First-principles data

At the r2SCAN+rVV10 with HSE06 band edges level, tetragonal AlGaAs₂ (100) [zincblende (110)] on top of B2 TlCl (100) shows a valence band discontinuity ΔE_v (positive if higher in AlGaAs₂) of 0.319 eV and a conduction band discontinuity ΔE_c (positive if higher in AlGaAs₂) of -0.196 eV.
According to r2SCAN+rVV10 with HSE06 band edges, orthorhombic ThSe₂ (100) on top of cubic AlAs (110) has a valence band discontinuity ΔE_v (positive if higher in ThSe₂) of -0.0925 eV and a conduction band discontinuity ΔE_c (positive if higher in ThSe₂) of -1.02 eV.
At the r2SCAN+rVV10 with HSE06 band edges level, Pa-3 RuS2(100) on Fd-3m MgIn2S4(100) shows a valence band discontinuity ΔE_v (positive if higher in RuS₂) of 1.88 eV and a conduction band discontinuity ΔE_c (positive if higher in RuS₂) of 0.898 eV.
At the r2SCAN+rVV10 with HSE06 band edges level, orthorhombic BaPdS₂ (110) on top of cubic BaSnO₃ (110) shows a valence band discontinuity ΔE_v (positive if higher in BaPdS₂) of 2.50 eV and a conduction band discontinuity ΔE_c (positive if higher in BaPdS₂) of 1.12 eV.
According to r2SCAN+rVV10 with HSE06 band edges, tetragonal MnO₂ (110) on top of tetragonal CuGaSe₂ (101) has a valence band discontinuity ΔE_v (positive if higher in MnO₂) of -0.879 eV and a conduction band discontinuity ΔE_c (positive if higher in MnO₂) of -0.468 eV.
At the r2SCAN+rVV10 with HSE06 band edges level, M'-type GdTaO₄ (001) on top of orthorhombic CaZrO₃ (100) (remark: 4f levels left out) shows a valence band discontinuity ΔE_v (positive if higher in GdTaO₄) of -0.264 eV and a conduction band discontinuity ΔE_c (positive if higher in GdTaO₄) of -0.294 eV.
According to r2SCAN+rVV10 with HSE06 band edges, P63mc InN(10-10) on Pbca PdS2(001) has a valence band discontinuity ΔE_v (positive if higher in InN) of -0.882 eV and a conduction band discontinuity ΔE_c (positive if higher in InN) of -1.10 eV.
At the r2SCAN+rVV10 with HSE06 band edges level, cubic Na₂Se (111) on top of cubic GaAs (100), lattice match 4 shows a valence band discontinuity ΔE_v (positive if higher in Na₂Se) of -1.32 eV and a conduction band discontinuity ΔE_c (positive if higher in Na₂Se) of 0.317 eV.
According to r2SCAN+rVV10 with HSE06 band edges, orthorhombic perovskite KNbO₃ (010) on top of tetragonal SnO₂ (100) has a valence band discontinuity ΔE_v (positive if higher in KNbO₃) of 0.225 eV and a conduction band discontinuity ΔE_c (positive if higher in KNbO₃) of 0.663 eV.
At the r2SCAN+rVV10 with HSE06 band edges level, cubic CdTe (100) on top of orthorhombic perovskite BaTiO₃ (100), lattice match 2 shows a valence band discontinuity ΔE_v (positive if higher in CdTe) of 1.25 eV and a conduction band discontinuity ΔE_c (positive if higher in CdTe) of -0.975 eV.
At the r2SCAN+rVV10 with HSE06 band edges level, antifluorite Na₂O (110) on top of spinel MgSc₂S₄ (110) shows a valence band discontinuity ΔE_v (positive if higher in Na₂O) of 1.60 eV and a conduction band discontinuity ΔE_c (positive if higher in Na₂O) of 2.59 eV.
According to r2SCAN+rVV10 with HSE06 band edges, trigonal HfS₂ (0001) on top of hexagonal AlN (0001)A has a valence band discontinuity ΔE_v (positive if higher in HfS₂) of 2.75 eV and a conduction band discontinuity ΔE_c (positive if higher in HfS₂) of -1.05 eV.
According to r2SCAN+rVV10 with HSE06 band edges, trigonal Si₃N₄ (101̄0) on top of cubic C (110) has a valence band discontinuity ΔE_v (positive if higher in Si₃N₄) of -0.487 eV and a conduction band discontinuity ΔE_c (positive if higher in Si₃N₄) of 0.352 eV. In experiments on the interface of C with Si3N4, the valence band offset is 2.7 eV (C's edge is the higher, film, C is epitaxial graphene on 6H-SiC, XPS).
According to r2SCAN+rVV10 with HSE06 band edges, cubic PbS (110) on top of tetragonal CuGaTe₂ (110) has a valence band discontinuity ΔE_v (positive if higher in PbS) of -0.300 eV and a conduction band discontinuity ΔE_c (positive if higher in PbS) of -1.06 eV.
According to r2SCAN+rVV10 with HSE06 band edges, tetragonal Bi₂O₂Te (103) on top of rhombohedral SnSb₂Te₄ (0001) has a valence band discontinuity ΔE_v (positive if higher in Bi₂O₂Te) of 0.132 eV and a conduction band discontinuity ΔE_c (positive if higher in Bi₂O₂Te) of 0.115 eV.
At the r2SCAN+rVV10 with HSE06 band edges level, orthorhombic BiNbO₄ (010) on top of tetragonal SnO₂ (101) shows a valence band discontinuity ΔE_v (positive if higher in BiNbO₄) of 0.287 eV and a conduction band discontinuity ΔE_c (positive if higher in BiNbO₄) of 1.57 eV.
According to r2SCAN+rVV10 with HSE06 band edges, Fd-3m Ge(110) on P21/c SrNb2O6(010) has a valence band discontinuity ΔE_v (positive if higher in Ge) of 4.28 eV and a conduction band discontinuity ΔE_c (positive if higher in Ge) of 0.444 eV.
At the r2SCAN+rVV10 with HSE06 band edges level, P-3m1 Rb2PtC2(10-10) on Fm-3m MgS(100) shows a valence band discontinuity ΔE_v (positive if higher in Rb₂PtC₂) of 3.80 eV and a conduction band discontinuity ΔE_c (positive if higher in Rb₂PtC₂) of 1.45 eV.
At the r2SCAN+rVV10 with HSE06 band edges level, cubic CsPbF₃ (110) on top of orthorhombic Ag₂GeO₃ (001) shows a valence band discontinuity ΔE_v (positive if higher in CsPbF₃) of 0.663 eV and a conduction band discontinuity ΔE_c (positive if higher in CsPbF₃) of 2.19 eV.
According to r2SCAN+rVV10 with HSE06 band edges, Fm-3m NaBr(100) on F-43m GaAs(100), fit 2 has a valence band discontinuity ΔE_v (positive if higher in NaBr) of -2.70 eV and a conduction band discontinuity ΔE_c (positive if higher in NaBr) of 1.33 eV.
At the r2SCAN+rVV10 with HSE06 band edges level, orthorhombic SrSnO₃ (010) on top of tetragonal Ba₂ZrO₄ (001) shows a valence band discontinuity ΔE_v (positive if higher in SrSnO₃) of -0.348 eV and a conduction band discontinuity ΔE_c (positive if higher in SrSnO₃) of -1.38 eV.
According to r2SCAN+rVV10 with HSE06 band edges, orthorhombic LaYO₃ (001) on top of half-Heusler DyNiSb (110) (remark: 4f levels left out) has a valence band discontinuity ΔE_v (positive if higher in LaYO₃) of -2.83 eV and a conduction band discontinuity ΔE_c (positive if higher in LaYO₃) of 3.09 eV.
According to r2SCAN+rVV10 with HSE06 band edges, trigonal ZrS₂ (0001) on top of tetragonal AgAlS₂ (110) has a valence band discontinuity ΔE_v (positive if higher in ZrS₂) of -0.240 eV and a conduction band discontinuity ΔE_c (positive if higher in ZrS₂) of -1.76 eV.
At the r2SCAN+rVV10 with HSE06 band edges level, Amm2 KNbO3(010) on Fm-3m MgSe(100) shows a valence band discontinuity ΔE_v (positive if higher in KNbO₃) of -3.49 eV and a conduction band discontinuity ΔE_c (positive if higher in KNbO₃) of -2.74 eV.
At the r2SCAN+rVV10 with HSE06 band edges level, cubic ScN (100) on top of cubic Si (110), lattice match 2 shows a valence band discontinuity ΔE_v (positive if higher in ScN) of -0.300 eV and a conduction band discontinuity ΔE_c (positive if higher in ScN) of -0.492 eV.
According to r2SCAN+rVV10 with HSE06 band edges, trigonal CaCd₂P₂ (101̄1) on top of hexagonal BeO (101̄0) has a valence band discontinuity ΔE_v (positive if higher in CaCd₂P₂) of 4.35 eV and a conduction band discontinuity ΔE_c (positive if higher in CaCd₂P₂) of -3.62 eV.
At the r2SCAN+rVV10 with HSE06 band edges level, cubic CsAu (110) on top of palmierite-type Ba₃V₂O₈ (011̄5) shows a valence band discontinuity ΔE_v (positive if higher in CsAu) of 3.19 eV and a conduction band discontinuity ΔE_c (positive if higher in CsAu) of -1.08 eV.
According to r2SCAN+rVV10 with HSE06 band edges, Fm-3m Be2C(111) on Fd-3m Ge(111) has a valence band discontinuity ΔE_v (positive if higher in Be₂C) of -0.491 eV and a conduction band discontinuity ΔE_c (positive if higher in Be₂C) of 0.747 eV.
At the r2SCAN+rVV10 with HSE06 band edges level, tetragonal InGaSb₂ (100) [zincblende (110)] on top of cubic BaTe (100) shows a valence band discontinuity ΔE_v (positive if higher in InGaSb₂) of 1.04 eV and a conduction band discontinuity ΔE_c (positive if higher in InGaSb₂) of -0.895 eV.
According to r2SCAN+rVV10 with HSE06 band edges, P-AuBr (001) on top of cubic NaF (100) has a valence band discontinuity ΔE_v (positive if higher in AuBr) of 2.81 eV and a conduction band discontinuity ΔE_c (positive if higher in AuBr) of -3.52 eV.
At the r2SCAN+rVV10 with HSE06 band edges level, orthorhombic TlAgTe (001) on top of rhombohedral SnSb₂Te₄ (0001) shows a valence band discontinuity ΔE_v (positive if higher in TlAgTe) of 0.0925 eV and a conduction band discontinuity ΔE_c (positive if higher in TlAgTe) of 0.754 eV.
At the r2SCAN+rVV10 with HSE06 band edges level, Pnma LaRhO3(100) on F-43m AlP(110) shows a valence band discontinuity ΔE_v (positive if higher in LaRhO₃) of 0.0507 eV and a conduction band discontinuity ΔE_c (positive if higher in LaRhO₃) of -0.0680 eV.